Within r2SCAN, Ga3NU5 [#193] (ISPIN = 1) is found to have a volume of 19.1 Å³ per atom.
Within r2SCAN, GdLuO3 [#62] is found to have a density of 9.96 g/cm³, an energy above competing phases of 81 meV/atom and a cohesive energy of 7.08 eV/atom.
Within HSE06, Al2S2Se [#12] is found to have a net moment of 0.00 μB per atom.
Li2NiO4Ti [#119] was studied in r2SCAN+U, where its largest atomic moment equals 1.65 μB, its magnetisation equals 0.00 T and its lead of parallel spins over the best other order equals -68 meV per magnetic atom.
In the lab, TiCl3 (hexagonal) shows a density of 2.64 g/cm³ (298 K). In the lab, TiCl3 (phase not stated) shows a cohesive energy of 3.93 eV per atom (heats of formation). Within r2SCAN+rVV10, titanium trichloride [#2] is found to have a density of 2.75 g/cm³, an energy above competing phases of 84 meV/atom and a cohesive energy of 4.11 eV/atom.
Within HSE06, PtS2Se2Zr [#164] is found to have a calculated least direct gap of 1.35 eV.
Within r2SCAN+rVV10, NbO4Tl [#109] is found to have a density of 7.74 g/cm³, an energy above competing phases of 94 meV/atom and a cohesive energy of 5.42 eV/atom.
Within r2SCAN+rVV10, C3MnS [#25] is found to have a volume of 14.5 Å³ per atom.
Within HSEsol, As2Ba2Cd [#36] is found to have a net moment of 0.00 μB per atom.
Within rev-vdW-DF2, AlFH2O2 [#2] is found to have an energy of formation of -2.24 eV per atom.
Within r2SCAN, LaAuPb [P63/mmc] is found to have a density of 10.82 g/cm³, an energy above competing phases of 101 meV/atom, a cohesive energy of 4.17 eV/atom and a states at Fermi level of 0.18 per eV per atom.
Within r2SCAN+U, Ce2U5O13 [R-3m] (remark: the magnetic order is undecided) is found to have a largest atomic moment of 1.73 μB and a magnetisation of 0.41 T.